Simulation summary

* Ga2O3 (space group I4/m, #87): r2SCAN meta-GGA density 4.47 g/cc, formation energy with respect to competing phases 172 meV atom⁻¹, cohesive energy E_c 4.75 eV atom⁻¹ [experiment: Ga2O3 (α, R-3c): density 6.44 g/cm³ (X-ray density); Ga2O3 (β, monoclinic, C2/m): cohesive energy 4.9031 eV per atom (0 K)]
* MgAuInSe2 (space group P2_1/m, #11): r2SCAN+rVV10 density 7.19 g/cc, formation energy with respect to competing phases 39 meV atom⁻¹, cohesive energy E_c 3.56 eV atom⁻¹, N(E_F) 0.09 per eV per atom
* WTc2Co9 (space group P-3m1), no spin: r2SCAN meta-GGA density 11.36 g/cc, cohesive energy E_c 4.96 eV atom⁻¹, N(E_F) 1.489 per eV per atom
* La7Ga3 (space group P6_3mc, #186): r2SCAN meta-GGA density 5.98 g/cc, cohesive energy E_c 4.02 eV atom⁻¹, N(E_F) 0.829 per eV per atom
* CuNiF8 (space group C2/m, #12): r2SCAN meta-GGA density 3.99 g/cc, formation energy with respect to competing phases 95 meV atom⁻¹, cohesive energy E_c 2.92 eV atom⁻¹, N(E_F) 0.49 per eV per atom
* Cu4SiTe4 (space group P222_1, #17): HSEsol density 6.52 g/cc, formation energy with respect to competing phases 101 meV atom⁻¹
* Hg2MnF6 (space group P2/c, #13): r2SCAN+U+rVV10 density 7.87 g/cc, formation energy with respect to competing phases 25 meV atom⁻¹
* YAl3S6 (space group P-31m, #162): r2SCAN+rVV10 density 2.69 g/cc, formation energy with respect to competing phases 80 meV atom⁻¹, cohesive energy E_c 4.88 eV atom⁻¹
* TaMoO (space group Cmc2_1, #36): r2SCAN meta-GGA density 11.62 g/cc, formation energy with respect to competing phases 134 meV atom⁻¹, cohesive energy E_c 6.89 eV atom⁻¹, N(E_F) 0.45 per eV per atom
* Hg3Cd4Te6I2 (space group Cm, #8): r2SCAN+rVV10 density 6.41 g/cc, formation energy with respect to competing phases 26 meV atom⁻¹, cohesive energy E_c 2.09 eV atom⁻¹
* ZrNbMoN5 (space group P2_1/c, #14): r2SCAN meta-GGA density 5.45 g/cc
* Cr2CAs (space group P63/mmc): r2SCAN meta-GGA density 6.64 g/cc, cohesive energy E_c 4.50 eV atom⁻¹, N(E_F) 0.414 per eV per atom
* BeZnP2 (space group Cmcm): r2SCAN meta-GGA density 3.42 g/cc, formation energy with respect to competing phases 61 meV atom⁻¹, cohesive energy E_c 3.28 eV atom⁻¹, N(E_F) 0.07 per eV per atom
* Rb3Cd4P2F5 (space group I4/mmm, #139): r2SCAN meta-GGA density 5.33 g/cc, formation energy with respect to competing phases 50 meV atom⁻¹, cohesive energy E_c 3.06 eV atom⁻¹
* Fe3CoIr2 (space group Cmmm): r2SCAN meta-GGA density 13.07 g/cc, formation energy with respect to competing phases 145 meV atom⁻¹, cohesive energy E_c 5.56 eV atom⁻¹, N(E_F) 0.69 per eV per atom
* Ta2Bi2O (space group P1, #1): r2SCAN+rVV10 density 11.42 g/cc, formation energy with respect to competing phases 111 meV atom⁻¹, cohesive energy E_c 5.71 eV atom⁻¹, N(E_F) 0.41 per eV per atom
* AlSiCN (space group Pna2_1, #33): r2SCAN meta-GGA density 3.24 g/cc, formation energy with respect to competing phases 122 meV atom⁻¹, cohesive energy E_c 6.01 eV atom⁻¹
* Mn4SiO10 (space group P4_2/m, #84): r2SCAN+U density 5.05 g/cc, formation energy with respect to competing phases 44 meV atom⁻¹
* Ti4NbAl (space group P2_1/m, #11): r2SCAN meta-GGA density 5.05 g/cc, cohesive energy E_c 4.96 eV atom⁻¹, N(E_F) 0.899 per eV per atom
* Bi2MnSnS6 (space group P4_2/nnm, #134): r2SCAN+rVV10 density 5.06 g/cc, formation energy with respect to competing phases 134 meV atom⁻¹, cohesive energy E_c 3.52 eV atom⁻¹
* ScMoN2 (space group C2/m, #12): r2SCAN meta-GGA density 6.59 g/cc, formation energy with respect to competing phases 77 meV atom⁻¹, cohesive energy E_c 6.10 eV atom⁻¹
* BiPtO4 (space group P2, #3): r2SCAN+rVV10 density 10.03 g/cc, formation energy with respect to competing phases 69 meV atom⁻¹, cohesive energy E_c 4.28 eV atom⁻¹, N(E_F) 0.23 per eV per atom
* V3AlBi (space group P2_1/m, #11): r2SCAN+rVV10 density 6.93 g/cc, formation energy with respect to competing phases 89 meV atom⁻¹, cohesive energy E_c 4.34 eV atom⁻¹, N(E_F) 0.20 per eV per atom
* YC (space group Cmcm, #63): r2SCAN+rVV10 density 4.67 g/cc, formation energy with respect to competing phases 96 meV atom⁻¹, cohesive energy E_c 6.41 eV atom⁻¹, N(E_F) 0.17 per eV per atom